formula, symmetry, system, method, remark, result
TiC, Fm-3m, "La migration by the vacancy mechanism, on Ti's site, paired with a vacancy of Ti", PBEsol on r2SCAN geometries, the same calculation in r2SCAN missed its lab check; a lower path may be missing, E_a for diffusion at constant c_v 1.93 eV
"silanol-terminated SiO2 (α-cristobalite, (101) face) with 4.9 single ≡Si–OH sites per nm²", -, "C atom (in C2H6AlO; bonded to 3 H and O) of the adsorbed product of the step O-AlMe2* + N2O → O-AlMe(OMe)* + N2 (earlier: AlMe3 monomer binds at O-H and loses Me as CH4), surface coverage 0.61 nm⁻²", r2SCAN+rVV10, the product may have lower forms, smallest bonded C–H distance 1.09 Å; longest C–H bond length 1.10 Å; bond length d(C-O) 1.42 Å; height above the topmost non-hydrogen atom of the adsorbate-free surface 1.8 Å
wurtzite GaN, P63mc, "interstitial Zn, neutral", r2SCAN meta-GGA, -, on-site spring constant k_min of zinc in the most compliant direction 10.4 eV/Å²; middle eigenvalue of the on-site force-constant matrix of Zn 11.3 eV/Å²; maximum principal value of the onsite force-constant tensor Φ_ii of the zinc atom 21.2 eV/Å²
amorphous In-Ga oxide (In:Ga = 1:2), -, "13 O atoms (those within 4 Å of the defect) at an O vacancy holding one H (charge +1; as H on metal; the missing O was bonded to 1 In and 2 Ga; nearest metals Ga at 1.9 Å, In at 2.3 Å, Ga at 2.5 Å, Ga at 2.8 Å and Ga at 3.5 Å)", r2SCAN meta-GGA, "not checked against measurements; a learned potential made the glass; without the cell's charged background, about 0.2 eV higher per unit of positive charge", "mean O 1s binding energy shift in the initial-state approximation, relative to the same atoms without the defect 0.18 eV"
bare (0001) surface of α-Al2O3, -, "N atom (bonded to H, C and Si, and to Al of the surface; one of 2 alike) of intact adsorbed SiH2(NHtBu)2, surface coverage 0.73 nm⁻²", r2SCAN ΔSCF on r2SCAN+rVV10 geometries, "not checked against measurements; partly dissociated, with a bond stretched by over 18%; a bond of the surface opens", "core-level N 1s binding-energy shift (relative to N bonded to H, C and Si in gaseous SiH2(NHtBu)2) -0.13 eV"
a Ga vacancy near the interface of pseudomorphic Al0.25Ga0.75N on GaN(0001), -, "1.6 Å into the Al0.25Ga0.75N from interface 1, the Ga face, (0001), of GaN against Al0.25Ga0.75N, at a site bonded to 4 N", HSE06 hybrid DFT, one site in one model; this method missed its lab check, "E_t − E_v (0/-1), GaN 1.38 eV; depth of the (0/-1) level below the GaN conduction band minimum 1.83 eV; E_t − E_v (0/-1), Al0.25Ga0.75N 1.59 eV; depth of the (0/-1) level below the Al0.25Ga0.75N conduction band minimum 2.13 eV; E_t − E_v (-1/-2), GaN 1.73 eV; depth of the (-1/-2) level below the GaN conduction band minimum 1.48 eV"
SiC, P63mc, "Ge on Si's site at the C core of the basal 90° Shockley partial, 4H polytype, Burgers vector 1/3⟨1-100⟩, line along ⟨11-20⟩, glide plane (0001), core structure: glide set, with the single-period reconstruction, one defect per 12.3 Å of line", r2SCAN meta-GGA, -, "d_min(Ge–X) in bulk, X = any neighboring atom, charge state 0 1.95 Å; Löwdin atomic charge on Ge in the bulk (q = 0) 0.89 e; V_rel in bulk (charge state 0) 3.0 Å³"
Ni(111) (clean surface), -, "O atom (in C5MoO5; bonded to C and Mo) of reacted Mo(CO)6 (split into C5MoO5 (on Ni) and CO (on Ni)), surface coverage 1.20 nm⁻²", RPBE ΔSCF on r2SCAN+rVV10 geometries, "its lab check passed, but had no case like this; other products may be lower", O 1s core-level binding energy relative to E_F (calibrated against one experimental peak) 531.05 eV
polar orthorhombic HfO2, "Pca21, orthorhombic", "pair made of lanthanum on the hafnium site and magnesium on the hafnium site, charge 0, spin 1/2, about C1 symmetry, nucleus: Hf with 7 O at 2.05 to 2.22 Å, 2.17 Å from the atom with the most spin", PBEsol on HSE06 geometries, the electron may be partly the host's own, ∫(ρ↑ − ρ↓) dV over the atom's Voronoi cell -0.010 electrons
bare Ir(111), -, "C atom (in CH3; bonded to 3 H, and to Ir of the surface) of the adsorbed product of the step OMe* → O* + CH3* (earlier: OMe is adsorbed alone), coverage 0.98 per nm²", PBEsol ΔSCF on r2SCAN+rVV10 geometries, the product may have lower forms, C 1s core-level binding energy relative to E_F (calibrated against one experimental peak) 282.60 eV
a Ga dangling bond (backed by three N) near the interface of SiO2 on the polar faces of Al0.25Ga0.75N, -, "0.6 Å into the Al0.25Ga0.75N from interface 1, the metal face, (0001), of Al0.25Ga0.75N against SiO2, total charge 0, reaction: among the atoms of Ga-H + H′2, a step that breaks Ga-H and H-H and forms Ga-O and H-H", RPBE + transition-state theory with a kT/h prefactor, one path at one site in one model; a more direct path may be much lower; the H2 is bound to the site; not checked against measurements, "order of magnitude, log10(k/s⁻¹), of the forward rate with zero-point vibrational energy correction at 125 °C 6.9; order of magnitude, log10(k/s⁻¹), of the forward rate with zero-point vibrational energy correction at 400 °C 9.6"
reaction Ru(dmbd)(CO)3* → Ru(dmbd)(CO)2* + CO* on Ru(10-15) precovered with 11.8 H per nm², -, "1.69 nm² cell, dmbd: 2,3-dimethylbutadiene", r2SCAN+rVV10//rev-vdW-DF2, the same calculation in rev-vdW-DF2 missed its lab check on clean surfaces' barriers; the clean surface was searched harder than the layer; it binds differently on the clean surface, "change in transition-state energy from the clean surface, with both energies relative to the gas 2.39 eV"
cubic GaP, "F-43m, cubic", "P primary knock-on atom (PKA), struck atom bonded to 4 Ga, 20.6 eV transferred, single event, 144 atoms per cell, 0 K, initial momentum along [-0.2 -1 -0.57], 29° off the direction to a bonded atom, Ga lying 2.1 Å downrange at a lateral offset of 1.1 Å", r2SCAN meta-GGA, not checked against measurements, stored defect energy after relaxation 4.30 eV
Mo(110) (clean), -, "band of the C-H stretch of CH3 bonded to Ga and Mo (the lower in wavenumber of 2 such; one mode per cell) at the reacting site after the step GaMe3 → GaMe2* + Me*, simulation cell of 1.1 nm²", r2SCAN+rVV10, such values missed their lab check in r2SCAN+rVV10; the product may have lower forms, "harm. freq. 2835 cm⁻¹; fundamental frequency in the Morse oscillator model 2703 cm⁻¹; harmonic freq. (deuterated, H → D) 2058 cm⁻¹"
reaction SiH2Cl2* → SiH2Cl* + Cl* on Si-terminated CoSi2(111) precovered with 3.4 (EtCp) per nm², -, A = 1.49 nm², harmonic transition-state theory on r2SCAN+rVV10//rev-vdW-DF2, "the same calculation in rev-vdW-DF2 missed its lab check on clean surfaces' barriers; the layer rearranges into a lower form than its reference; the layer has a lower arrangement that the search missed; only an estimate, as no saddle converged", "log10 of the site-normalized backward rate constant in s⁻¹ at unit coverages, 300 °C 0.1"
self-adatom on Rh(211) precovered with 15.0 O atoms nm⁻², -, A = 1.07 nm², rev-vdW-DF2, "the surface itself rearranges; the layer rearranges into a higher form than its reference, and a lower one may exist; the search may have missed a lower arrangement of the layer", shortest Rh(adsorbate)–Rh(surface) bond length 2.51 Å
"free-standing ZrO2 slab (parent phase: monoclinic P21/c, orientation: (001), cation layers: 6)", -, "2×1 surface cell, unpassivated surfaces, 1 Al_Zr and 1 F_O co-doping per 54 Å² supercell, dopants in the first (outermost) cation layer", r2SCAN on r2SCAN+rVV10 geometries, not checked against measurements, "solution energy per Al, taking up corundum and HF and giving off monoclinic ZrO2 and H2O -1.459 eV per Al; vacuum-level offset of the doped film minus that of the undoped film (dopant-side face relative to the opposite face) 0.35 eV"
hexagonal La2O3, P-3m1, "Zr on La's site, charge 0, spin 1/2, about Cs symmetry, nucleus: La with 7 O at 2.34 to 2.77 Å, 6.4 Å from the atom with the most spin, mean of 2 alike", r2SCAN on HSE06 geometries, hardly checked against measurements for such a metal; this charge is never the stable one; the isotropic part lacks core polarization, ¹³⁹La Fermi contact hyperfine coupling 11.9 MHz; anisotropic ¹³⁹La hyperfine coupling constant b (A∥ = a + 2b) -0.28 MHz
an extra In atom in amorphous In2O3, -, "charge +3, mean over cells", r2SCAN meta-GGA, a learned potential made the glass, "q_Bader(In) at the migration saddle 1.84 e; M_tot (migration transition state) 0.0 μB; closest-atom distance from In in the transition-state configuration for migration 2.00 Å; E_strain(TS) of the amorphous host, migration 4.25 eV"
amorphous InZnO_x (In/Zn = 5/1), -, "Zn atom (bonded to 4 O; 3.59 Å from the defect) at an O vacancy holding one H (charge +1; as H on metal; the missing O was bonded to 3 In; nearest metals In at 2.0 Å, In at 2.0 Å, In at 2.2 Å, Zn at 3.3 Å and In at 3.6 Å)", r2SCAN meta-GGA, "not checked against measurements; a learned potential made the glass; without the cell's charged background, about 0.2 eV higher per unit of positive charge; with the core hole its sign may differ", Zn 1s BE shift (initial state only) vs. mean Zn BE of the defect-free film 0.42 eV; initial-state chemical shift of the Zn 1s XPS binding energy from the same atom's defect-free value 0.07 eV
monoclinic ZrO2, P21/c, "C on O's site next to Ti on Zr's site, charge +1, spin 1/2, on the O site with 3 Zr at a mean 2.09 Å, about C1 symmetry, nucleus: C with 1 O at 1.37 Å, 1 Ti at 1.97 Å and 2 Zr at 2.39 to 2.69 Å, part of the defect and with the most spin", r2SCAN on HSE06 geometries, this charge is never the stable one; in a test radical the isotropic part was over 25% off the all-electron value, ¹³C isotropic hyperfine parameter a_iso 115 MHz; dipolar ¹³C hyperfine coupling constant T (A∥ = a_iso + 2T) 54.5 MHz
the reaction Si2H6* → SiH3SiH2* + H* on Si-terminated C54-TiSi2(111) precovered with 5.9 I per nm², -, 1.36 nm² cell, harmonic transition-state theory on rev-vdW-DF2, "this method missed its lab check on clean surfaces' barriers; the layer has a lower arrangement that the search missed; the surface itself rearranges; the layer rearranges into a higher form than its reference, and a lower one may exist; any barrier to entering the layer is left out", "log10 of the reactive sticking coefficient at 300 °C, neglecting site blocking by the layer -5.6"
amorphous InGaO_x (In/Ga = 1/5), -, "In atom (bonded to 5 O; to 6 O without the defect; 3.06 Å from the defect) at an O vacancy with two H 3.9 and 4.1 Å away (charge 0; as two H on metals; the missing O was bonded to 3 Ga; the metals nearest to the vacant site are Ga at 2.1 Å, Ga at 2.1 Å, Ga at 2.8 Å, Ga at 2.9 Å and Ga at 2.9 Å)", r2SCAN meta-GGA, "such values missed their lab check, which had only other elements; a learned potential made the glass; includes a lasting rearrangement of the glass; the sign means little, as η is near 1", ¹¹⁵In nuclear quadrupole coupling constant (C_Q) -175 MHz; asymmetry η_Q of the quadrupole coupling tensor 0.90
amorphous GaZnO_x (Ga/Zn = 1/2), -, "Zn atom (bonded to 5 O; to 4 O without the defect; 3.77 Å from the defect) at interstitial H (charge -1; as H on metal; nearest metals Ga at 1.5 Å, Ga at 2.6 Å, Zn at 2.9 Å, Zn at 3.0 Å and Ga at 3.1 Å)", r2SCAN meta-GGA, "not checked against measurements; a learned potential made the glass; usually not the lowest form at this charge; includes a lasting rearrangement of the glass; without the cell's charged background, about 0.2 eV higher per unit of positive charge; with the core hole its sign may differ", Zn 1s BE shift (initial state only) vs. mean Zn BE of the defect-free film -0.25 eV; initial-state chemical shift of the Zn 1s XPS binding energy from the same atom's defect-free value 0.19 eV